First-principles data

dissociation of adsorbed N2H4 into 2 adsorbed NH2 on Mo(321) at a Cp precoverage of 2.4 nm⁻², supercell area of 1.67 nm² by r²SCAN+rVV10//rev-vdW-DF2 (remark: the same calculation in rev-vdW-DF2 missed its lab check on clean surfaces' barriers; the layer has a lower arrangement that the search missed; any barrier to entering the layer is left out) → apparent activation energy relative to the gas-phase reactant -1.18 eV
HCOOH* → CHOH* + O* on acac-precovered Ir(211) (1.6 acac/nm²), 1.82 nm² cell, acac: acetylacetonate by r²SCAN+rVV10//rev-vdW-DF2 (remark: the same calculation in rev-vdW-DF2 missed its lab check on clean surfaces' barriers; the layer has a lower arrangement that the search missed; counts from the reactant's rearranged layer; the top may be too high, as its layer is in a higher form than the reactant's; the search may have missed a lower arrangement of the layer; any barrier to entering the layer is left out) → apparent activation energy relative to the gas-phase reactant -0.42 eV
AlH2(CH3)* dissociation to AlH(CH3)* + H* on the RuAl(110) surface exposing both Al and Ru by optB88-vdW//rev-vdW-DF2 (remark: the same calculation in rev-vdW-DF2 missed its lab check) → apparent activation energy relative to the gas-phase reactant -3.73 eV
dissociation of adsorbed SiH3CH3 into adsorbed CH3 and SiH3 on Co/Si-terminated CoSi(100) with 0.6 1,4-diisopropyl-1,4-diazabutadiene (iPr-dad) per nm² already adsorbed, 1.56 nm² cell, iPr-dad: 1,4-diisopropyl-1,4-diazabutadiene by r²SCAN+rVV10//rev-vdW-DF2 (remark: the same calculation in rev-vdW-DF2 missed its lab check on clean surfaces' barriers; the barrier may be too high, as the path starts above the reactants' lowest state; the slab's lower magnetic state isn't used) → apparent activation energy relative to the gas-phase reactant -0.03 eV